Computed values

When the Ba-Ca-Sn compound BaCaSn2 (space group Cmcm, orthorhombic) is calculated with r2SCAN meta-GGA, the density of states at the Fermi level is 0.32 per eV per atom.
When Ta6Mo5Zn (space group Immm) is calculated with r2SCAN meta-GGA, the CIELAB lightness L* is 80, the colour parameter a* is 0.00, the yellowness (b*) is 4 and the colour coordinate C* (CIELAB) is 4.
We ran r2SCAN meta-GGA on barium tantalum niobium oxide (BaTa2Nb2O6) (space group P4/mmm, tetragonal) and found that its shear modulus is 131 GPa, its modulus of elasticity is 328 GPa, its Poisson ratio is 0.25, its mass density is 9.05 g/cm^3, its B is 214 GPa and its universal anisotropy factor AU is 0.27.
We ran r2SCAN meta-GGA on Ag2VO2(AsO4) (space group P-1, triclinic) and found that its minimum vanadium–oxygen bond distance d_min is 1.62 Å, its minimum arsenic–oxygen bond distance d_min is 1.68 Å and its minimum silver–oxygen bond distance d_min is 2.22 Å.
We ran r2SCAN shifted to the HSE06 gap on potassium cadmium fluoride (K6CdF8) (space group Fm-3m, cubic) and found that its threshold energy for direct absorption of 10 per micrometer is 8.05 eV, its direct contribution to the absorption coefficient at 589 nm is 0.00 per μm and its η_max of an ideal 0.5 μm thick solar cell (direct transitions only) is 0.0 %.
We ran r2SCAN meta-GGA on the Sc-Cu compound Sc2Cu (space group Pnma, orthorhombic) and found that its ρλ along the worst axis is 42.4 ×10⁻¹⁶ Ω m².
When NbSeS (space group P63mc, hexagonal) is calculated with r2SCAN+rVV10, the shear modulus is 30.5 GPa, the modulus of elasticity is 75.3 GPa, the Poisson ratio is 0.24, the mass density is 5.41 g/cm^3, the B is 35.4 GPa and the universal anisotropy factor AU is 4.1.
When Ba4AsP (space group P4/mmm, tetragonal) is calculated with r2SCAN+rVV10, the d ln M/d ln V is 1.47 and the B is 30.5 GPa.
When cesium niobium fluoride (Cs2NbF6) (space group Cmcm, orthorhombic) is calculated with r2SCAN meta-GGA, the DOS effective mass md* of the conduction band is 28 m_0, the CB effective density of states at room temperature is 3.7e+21 cm^-3, the energy separation to the next conduction band of the same spin is 0.00 eV, the energy separation to the opposite-spin conduction band minimum is 0.50 eV, the valence-band hole effective mass is 28 m_0 and the valence-band density-of-states effective mass is 16 m_0.
We ran r2SCAN+rVV10 on mercury indium tin iodide (HgIn2SnI4) (space group C2/m, monoclinic) and found that its energy above hull (E_hull) is 22 meV atom⁻¹, its cohesive energy is 2.35 eV atom⁻¹, its mass density is 6.01 g/cm^3 and its DFT+SOC formation energy is -0.413 eV atom⁻¹.
When MgHfRhPt (space group F-43m) is calculated with r2SCAN meta-GGA, the Bader partial charge averaged over Mg sites is 1.61 e, the Bader partial charge averaged over Hf sites is 1.79 e, the Bader partial charge averaged over Rh sites is -1.38 e and the Bader partial charge averaged over Pt sites is -2.02 e.
We ran r2SCAN meta-GGA on yttrium nickel silicide (YNi2Si2) (space group I4/mmm, tetragonal) and found that its density of states at the Fermi level is 0.58 per eV per atom.